When WSi2 (I4/mmm) (0.2 at.% excess Si) is calculated with RPBE + transition-state theory with r²SCAN vibrations (remark: the same calculation in r2SCAN missed its lab check on diffusion in compounds; may not be converged with the cell's size; a lower path may exist), the E_a(Si, ∥ c, 300 °C) for net transport, non-tracer is 3.70 eV, the log₁₀(D_c / cm² s⁻¹) for net Si transport at 100 °C (non-tracer) is -49.3, the log₁₀(D_c / cm² s⁻¹) for net Si transport at 300 °C (non-tracer) is -31.9 and the log₁₀(D_c / cm² s⁻¹) for net Si transport at 400 °C (non-tracer) is -27.1.